Relaxed structures from a DFT study of the reaction Zn(C2H5)2* → Zn(C2H5)* + C2H5* on Rh(111) precovered with 15.9 Zn per nm²

They can include metastable forms and reference structures, such as a clean host or a free molecule. Learned potentials proposed many of the starting structures, and made any amorphous part.

A slab (Rh64Zn16), relaxed in rev-vdW-DF2 with the first 32 atoms held:
80
Lattice="10.7803 0 0 -5.3901 9.336 0 0 0 27.5" pbc="T T F"
Rh 0 1.556 6
Rh 2.695 1.556 6
Rh 5.39 1.556 6
Rh 8.085 1.556 6
Rh -1.347 3.89 6
Rh 1.347 3.89 6
Rh 4.043 3.89 6
Rh 6.738 3.89 6
Rh -2.695 6.224 6
Rh 0 6.224 6
Rh 2.695 6.224 6
Rh 5.39 6.224 6
Rh -4.043 8.558 6
Rh -1.348 8.558 6
Rh 1.348 8.558 6
Rh 4.043 8.558 6
Rh 1.347 0.778 8.2
Rh 4.043 0.778 8.2
Rh 6.738 0.778 8.2
Rh 9.433 0.778 8.2
Rh 0 3.112 8.2
Rh 2.695 3.112 8.2
Rh 5.39 3.112 8.2
Rh 8.085 3.112 8.2
Rh -1.347 5.446 8.2
Rh 1.347 5.446 8.2
Rh 4.043 5.446 8.2
Rh 6.738 5.446 8.2
Rh -2.695 7.78 8.2
Rh 0 7.78 8.2
Rh 2.695 7.78 8.2
Rh 5.39 7.78 8.2
Rh 2.692 0.002 10.37
Rh 5.387 0.002 10.37
Rh 8.082 0.002 10.37
Rh 10.777 0.002 10.37
Rh 1.344 2.336 10.37
Rh 4.039 2.336 10.37
Rh 6.734 2.336 10.37
Rh 9.429 2.336 10.37
Rh -0.003 4.67 10.37
Rh 2.692 4.67 10.37
Rh 5.387 4.67 10.37
Rh 8.082 4.67 10.37
Rh -1.351 7.004 10.37
Rh 1.344 7.004 10.37
Rh 4.039 7.004 10.37
Rh 6.734 7.004 10.37
Rh -0.005 1.558 12.582
Rh 2.691 1.558 12.581
Rh 5.386 1.558 12.581
Rh 8.081 1.558 12.582
Rh -1.352 3.893 12.581
Rh 1.343 3.893 12.581
Rh 4.038 3.892 12.581
Rh 6.733 3.892 12.581
Rh -2.699 6.227 12.581
Rh -0.004 6.226 12.582
Rh 2.691 6.226 12.581
Rh 5.386 6.226 12.581
Rh -4.047 8.56 12.581
Rh -1.352 8.56 12.581
Rh 1.343 8.56 12.581
Rh 4.038 8.561 12.583
Zn 1.337 0.784 14.721
Zn 4.032 0.784 14.721
Zn 6.728 0.784 14.721
Zn 9.423 0.784 14.72
Zn -0.01 3.117 14.721
Zn 2.685 3.118 14.721
Zn 5.38 3.118 14.721
Zn 8.075 3.117 14.721
Zn -1.358 5.452 14.721
Zn 1.337 5.452 14.721
Zn 4.032 5.452 14.721
Zn 6.727 5.452 14.721
Zn -2.705 7.786 14.721
Zn -0.01 7.786 14.721
Zn 2.685 7.786 14.721
Zn 5.38 7.786 14.721
